Calculated properties

amorphous InGaZnO4, O atom (bonded to 3 In; 3.43 Å from the defect) at interstitial H (charge -1; as a hydroxyl; nearest metals Ga at 2.5 Å, In at 2.7 Å, In at 2.9 Å, In at 2.9 Å and Zn at 3.0 Å) | DFT (r2SCAN) (remark: not checked against measurements; a learned potential made the glass; it may ionize in a larger cell; metals trap two of the electrons, and in HSE06 such forms are almost never as stable as charge +1; includes a lasting rearrangement of the glass; without the cell's charged background, about 0.2 eV higher per unit of positive charge; with the core hole its sign may differ) | O 1s binding energy shift without final-state effects, relative to the O average in the defect-free film: -0.59 eV | initial-state O 1s core-level binding energy shift relative to the same atom in the defect-free structure: 0.13 eV